Q: What does RPBE//rev-vdW-DF2 give for atomic O adsorbed on Mo(110) precovered with 1.1 PhEt per nm² (1.75 nm² cell, PhEt: ethylbenzene) (remark: the same calculation in rev-vdW-DF2 missed its lab check on clean surfaces; the clean surface's cell may differ in width)?
A: The change in adsorption energy from the clean surface (positive if weaker) is 0.01 eV.

Task: estimate the optB88-vdW//rev-vdW-DF2 result for atomic H adsorbed on Ru(10-15) precovered with 1.8 PhEt per nm² (1.69 nm² cell, PhEt: ethylbenzene) (remark: the same calculation in rev-vdW-DF2 missed its lab check on clean surfaces; the clean surface's cell may differ in width).
Answer: change in adsorption energy from the clean surface (positive if weaker) 0.00 eV